Q: What does G₀W₀@r2SCAN + r2SCAN relaxation energies give for Nb on Zn's site in zinc-blende ZnSe (F-43m) (remark: less sure for a partly filled d or f shell; a charge may not be stable; an unsure finite-size correction; the host's gap may be too narrow; not converged with the cell's size; not checked against measurements)?
A: The ε(3+/2+) − Ev is 0.39 eV.

Q: What does r2SCAN+rVV10 give for a 2-atom Mg cluster on bare TaC(100) (lowest form found, unreacted with the surface) (remark: this method missed its lab check)?
A: The Eb = [n E_adatom/slab − E_cluster/slab − (n − 1) E_slab]/n is 0.36 eV, the single-atom removal energy, referenced to an isolated adatom on the surface is 0.72 eV, the energy per atom relative to the bulk metal is 0.18 eV and the per-atom atomisation energy of the adsorbed cluster into gas-phase atoms, leaving the clean slab is 1.64 eV.

Task: estimate the PBEsol result for Ga_1 on Al(100) (remark: the same calculation in r2SCAN+rVV10 missed its lab check on metal adatoms).
Answer: adsorption energy relative to the free atom (negative = bound) -3.092 eV

Q: What does HSE06 give for arsenic on the silicon site near the SiO2/Si3N4 interface (interface 2, depth 1.1 Å into a-SiO2, CN(N) = 1, CN(O) = 3) (remark: one site in one model; this method missed its lab check)?
A: The vertical charge transition level above the VBM of amorphous Si3N4 (charge +1 → 0) is 3.73 eV, the ionic relaxation energy in charge state 0 after a vertical transition from charge state +1 is 2.80 eV and the configuration coordinate displacement ΔQ for the +1/0 transition is 5.3 amu^½ Å.

Q: What does RPBE on r2SCAN geometries give for K on Ru's site in Ru2Al3 (I4/mmm) (remark: not checked against measurements; may not be converged with the cell's size)?
A: The dissolution energy of K with elemental bulk K and Ru as reference states is 6.67 eV.

Q: What does HSE06 give for a Br-on-P substitution in cubic boron phosphide?
A: The distance between Br and its nearest neighbor B in the +1 charge state is 2.15 Å, the Δr(Br) from the lattice site, q = +1 is 0.03 Å, the distance between Br and its nearest neighbor B in the 0 charge state is 2.15 Å and the Δr(Br) from the lattice site, q = 0 is 0.02 Å.

Task: estimate the rev-vdW-DF2 result for the reaction Ru(chd)(CO)3* → Ru(CO)3* + chd* on Al-terminated RuAl(100) precovered with 4.3 C2H5 per nm² (1.61 nm² cell, chd: 1,3-cyclohexadiene).
Answer: ruthenium-carbon distance in the activated complex (bond being broken) 2.84 Å, absolute value of the transition-state imaginary frequency, frozen slab 118 1/cm, net Bader charge of the adsorbate at the transition state -1.65 e and zero-point energy correction to the forward activation energy -0.08 eV

Q: What does r2SCAN on r2SCAN+rVV10 geometries give for a vacuum-separated ZrO2 (101) slab containing 6 cation planes and constructed from the tetragonal structure (space group P42/nmc) (indexed with a = 3.6 Å, b = 3.6 Å, c = 5.2 Å, no adsorbates, Ba-doped in the first cation layer, 1 Ba on Zr sites and 1 O vacancy per 45 Å² cell) (remark: the same calculation in r2SCAN+rVV10 missed its lab check; includes the doped film's leaving its phase with the dopants in the middle)?
A: The Ba segregation energy, middle-of-film reference, negative if energetically favored is -2.359 eV per Ba.

Task: estimate the r2SCAN result for phosphorus at the coincidence-lattice interface between Cu(111) and the C-terminated (-1-1-1) face of cubic 3C-SiC (interfacial solute density of one atom per 0.72 nm², 13:9 surface cells in coincidence at 13.9°, SiC side strained by -1.4% and -1.4%) (remark: not checked against measurements; an idealized interface, with no sites tried inside the SiC).
Answer: segregation energy at the preferred site with respect to the substitutional position in bulk Cu (negative = exothermic) -0.86 eV

Q: What does PBEsol give for the band of the bend of OH bonded to Hf (one mode per cell) at the reacting site before the step O-H* + RuCp2 → O-Ru(C5H5)* + CpH on hydroxylated m-HfO2(-111) surface (OH coverage: 2.3 nm⁻² terminal, 2.3 nm⁻² bridging) (1.3 nm² supercell) (remark: not checked against measurements)?
A: The IR intensity per cell with the field normal to the surface is 11 km/mol.

Task: estimate the r2SCAN with half a core hole result for an O atom (neighbours Zn at 1.95 Å (which has 4 O), Ga at 1.97 Å (5 O), In at 2.07 Å (5 O)) in a-InGaZnO (In:Ga:Zn = 4:2:3) (quenched, defect-free, sample ID 6, 1 eV broadening applied, energy calibrant: measured ZnO peak) (remark: such values missed their lab check; a learned potential made the glass).
Answer: X-ray absorption onset E_onset at the O K edge (0.25 Mb criterion) 531.35 eV, center of mass of the O K-edge XAS spectrum between 528 and 548 eV 538.70 eV, energy position of peak 1 of 3 in the O K-edge X-ray absorption near-edge structure 535.7 eV, energy of the 2nd of 3 maxima in the oxygen K-edge X-ray absorption spectrum 540.3 eV and O K-edge XAS peak energy E_peak (3rd of 3) 546.3 eV

Q: What does r2SCAN+rVV10 give for clean monoclinic ZrO2(001) substrate after MoO2Cl2 adsorption (coverage 0.93 per nm², reacted: split into MoO2Cl (on O and Zr) and Cl (on Zr), 1 Mo-Cl bond opened) (remark: not checked against measurements; the surface is metastable, as it has a lower form; other products may be lower)?
A: The energy change on reactive adsorption of the gas-phase molecule (negative if exothermic) is -3.87 eV.

Q: What does HSE06 give for an O–B defect pair (O_N–B_Si) in β-silicon nitride (N sublattice position coordinated by 3 Si atoms, mean separation 1.73 Å, total spin magnetization 0 μB (charge state 0), 1 μB (charge state -1)) (remark: one charge is never the lowest (negative U))?
A: The ε(0/-) − Ev is 5.62 eV and the Ec − ε(0/-) is 0.14 eV.

Task: estimate the r2SCAN on HSE06 geometries result for an Ir-on-Ti substitution in tetragonal strontium titanate (I4/mcm) (q = 0, S = 1/2, approximately C1 symmetry) (remark: some of the distortion may be the host's own).
Answer: sum of Ir atomic spin populations 0.59 electrons, sum of O atomic spin populations 0.40 electrons, sum of Sr atomic spin populations 0.00 electrons and sum of Ti atomic spin populations 0.00 electrons

Task: estimate the RPBE on r2SCAN+rVV10 geometries result for single Zr atom on unsupported 1H-phase MoSe2 monolayer with one Mo atom removed (remark: not checked against measurements; a trap on the path costs more to leave; leaving the opening costs more).
Answer: activation energy for penetration of the sheet from the site where it lands 0.12 eV

Q: What does a mean-field microkinetic model on r2SCAN+rVV10//rev-vdW-DF2 (worse than guessing on published processes) give for thermal ALD of NiAl on Al/Ni-terminated NiAl(110) from Ni(dmap)2, then Al(N(CH3)2)3, then H2 (doses: 10 Pa for 2 s then 100 Pa for 10 s then 100 Pa for 10 s, with 5 s purges, dmap: 1-dimethylamino-2-propoxide) (remark: this model missed its lab check; growth from the precursor alone may be false; the model has no sink for the precursor's carbon, so any that stays limits growth; saturation is unsure, as dense layers rebuild the surface; self-limited growth, with solid AlN favoured; not yet steady)?
A: The net growth per cycle (GPC) of Al at 200 °C is 0.35 atoms/nm² and the net growth per cycle (GPC) of Ni at 200 °C is 0.25 atoms/nm².

Q: What does r2SCAN + T-matrix and Boltzmann transport give for interstitial N in wurtzite BeO (P63mc) (charge -1, no free-carrier scattering, 1e20 defects/cm³, averaged over directions) (remark: this method missed its lab check on dopants that give free carriers; the defect's scattering is probably a little low)?
A: The lattice thermal conductivity at 300 K with defect scattering from force-constant changes only (defect mass neglected) is 159 W m-1 K-1.

Task: estimate the B3LYP-D4/C-PCM result for the fourth transition state in the aqueous cleavage of the Ge-N bond of Ge(OH)3-NHGeH3 (a cluster model of germanium oxynitride) by H2O2 (keeping its O-O bond) (3 further explicit waters, etchant at 1 mol/L, associative path; at this point: Ge-N breaks).
Answer: distance between the central Ge and the leaving N 2.840 Å and magnitude of the imaginary wavenumber 119 1/cm

Q: What does DLPNO-CCSD(T)/CBS//B3LYP-D4 plus ωB97M-V/SMD solvation give for the aqueous oxidation of the Si-Si bond of Si(OH)3-SiH2OH (a cluster model of silicon) by H2O2 (3 further explicit waters, etchant at 1 mol/L, an alternative to the lowest path found, multistep oxidation) (remark: this method missed its lab check)?
A: The activation free energy at 25 °C (largest rise from the reactants or any earlier minimum) is 100.1 kJ mol⁻¹.

Task: estimate the HSE06 on r2SCAN geometries result for an O atom (bonded to 4 In; 3.99 Å from the defect) at an O vacancy holding one H (charge +1; as H on metal; the missing O was bonded to 4 In; nearest metals In at 2.2 Å, In at 2.4 Å, In at 2.6 Å, In at 2.7 Å and Ga at 2.9 Å) in a-In-Ga-O (cation ratio In:Ga = 3:1) (remark: such values missed their lab check; a learned potential made the glass).
Answer: NQCC C_Q for ¹⁷O -3.07 MHz

Task: estimate the rev-vdW-DF2//r2SCAN+rVV10 result for the removal of one surface atom as SiCl4(g) on initially bare CoSi2(111), ending in a Si-Co-Si trilayer, after adsorbing 3.6 Cl per nm² (1.10 nm² cell) (remark: not checked against measurements; an upper bound).
Answer: ΔE_removal at the most favorable site found, with any ligands drawn from the surface 2.66 eV

Q: What does r2SCAN on HSE06 geometries give for a Ni–Ga defect pair (Ni_i–Ga_Si) in diamond cubic silicon (Fd-3m) (charge 0, spin 1/2, about Cs symmetry, nucleus: Si with 4 Si at 2.34 to 2.36 Å, 4.47 Å from the atom with the most spin, mean of 2 alike) (remark: the isotropic part lacks core polarization)?
A: The isotropic ²⁹Si hyperfine parameter A_iso is -6.29 MHz and the A_dip(²⁹Si) (A∥ = A_iso + 2A_dip) is -2.54 MHz.

Q: What does PBE0-D3(BJ)//ωB97X-D3(BJ) give for the gas-phase dissociation AlMe2(iPr-amd) → AlMe(iPr-amd) + CH3 (iPr-amd: N,N'-diisopropylacetamidinato) (remark: not checked against measurements)?
A: The bond dissociation energy (BDE) at 0 K is 3.53 eV.

Q: What does rev-vdW-DF2 give for the band of the bend of CH bonded to two C and Co (the 3rd highest in wavenumber of 3 such; 2 modes per cell) at the reacting site after the step aniline → NHPh* + H* (aniline dissociates at a bond to H) on adsorbate-free Co(0001) (0.8 nm² supercell) (remark: not checked against measurements; the product may have lower forms)?
A: The IR intensity per cell with the field normal to the surface is 19 km/mol.

Task: estimate the r2SCAN+rVV10 result for AsH3 on an otherwise clean Ni(111) surface (molecular adsorption, coverage 1.20 nm⁻²) (remark: at best metastable, as a reacted form is lower in r2SCAN+rVV10).
Answer: surface distortion energy 0.04 eV, E(adsorbate in adsorbed geometry) − E(relaxed free adsorbate) 0.06 eV, interaction energy of the deformed adsorbate and surface -1.21 eV, nonlocal dispersion contribution to the adsorption energy -0.26 eV, change in zero-point energy upon adsorption 0.05 eV and highest harmonic wavenumber of the adsorbate 2192 1/cm

Q: What does HSE06 ΔSCF give for a Zr atom (bonded to 6 O at 2.06 to 2.21 Å and 1 F at 2.07 Å; bonded to the added F; 1.6 Å into the orthorhombic Hf0.5Zr0.5O2 from the interface) at an O vacancy with added F (charge +1; 0.7 Å into the orthorhombic Hf0.5Zr0.5O2 from the interface) in a stack of o-Hf0.5Zr0.5O2(100) on a-SiO2 (remark: atoms' shifts narrowly missed their lab check; one small model of the interface; the alloy is an ordered stand-in)?
A: The XPS binding-energy shift of Zr 3d from the same atom's defect-free value is 0.84 eV.

Q: What does r2SCAN+rVV10 give for Al_1 on Hf(0001) (remark: this method missed its lab check on barriers; the slab's magnetism may be an artefact)?
A: The adatom migration barrier for hopping in the most favourable direction is 0.238 eV.

Task: estimate the rev-vdW-DF2 result for HfSSe on GaSe with the S plane at the interface (S-Hf-Se upward), AbbA AcB stacking (bottom-up stacking notation, uppercase anions, strained into a commensurate 1×1 cell) (remark: not checked against measurements).
Answer: Δφ (electrostatic potential in vacuum, above minus below) -140.1 mV

Task: estimate the HSE06 result for an O atom (bonded to 2 Si at 1.60 to 1.64 Å with an angle of 143°; 5.0 Å from the defect's centre; 1.1 Å into the amorphous SiO2 from the Si0.75Ge0.25/SiO2 interface at the channel's upper face) at a Si vacancy with added 3 H (charge -1; 3.2 Å into the Si0.75Ge0.25 from the Si0.75Ge0.25/SiO2 interface at the channel's upper face) in a stack of HfO2/SiO2 on Si0.75Ge0.25(001) strained to Si (remark: one small model of the interface; the alloy is an ordered stand-in).
Answer: net charge on O from ground-state IAO population analysis -0.91 e

Q: What does HSE06 (partly with r2SCAN force constants) + T-matrix and Boltzmann transport give for substitutional La in cubic diamond (carbon) (neutral charge state with 1 unpaired electron) (remark: the same calculation in r2SCAN missed its lab check; leaves out scattering by the defect's spin or reorientation; rough, as its electronic state depends on the k-points; the force constants are rough)?
A: The defect concentration giving ΔκL/κL,0 = −10% at 300 K is 9e+17 cm^-3 and the defect concentration giving ΔκL/κL,0 = −50% at 300 K is 1.2e+19 cm^-3.

Task: estimate the r2SCAN+rVV10 result for polar orthorhombic (Pca21) ZrO2 with Al on 6.25% of the cation sites and compensating vacancies on 1.56% of the O sites, with the dopants filling adjacent cation planes in turn, normal to the polar phase's c axis (stress-free, Zr30Al2O63 cell) (remark: not checked against measurements).
Answer: computed electronic band gap (counting any defect levels) 4.33 eV

Task: estimate the DLPNO-CCSD(T)/CBS//B3LYP-D4 plus ωB97M-V/SMD solvation result for Si-C scission of SiF3-C2H5 by undissociated HF in water, modelling a low-k film before or after plasma exposure (1 M etchant, 3 more waters treated explicitly, associative channel) (remark: this method missed its lab check).
Answer: G_rel of the reactant complex (RC) at 25 °C, with the infinitely separated reactants set to zero 33.3 kJ mol⁻¹, G(TS1) − G(separated reactants) for Si–F bond formation with H transfer at 25 °C 47.2 kJ mol⁻¹, free energy of the adduct intermediate relative to the isolated reactants at 25 °C 33.1 kJ mol⁻¹, Gibbs energy of the second transition state relative to the separated reactants (Si-O forms, Si-C breaks and 2 H transfers, 25 °C) 145.7 kJ/mol and relative Gibbs energy of the post-reaction complex (25 °C, separated reactants as zero) -69.2 kJ mol⁻¹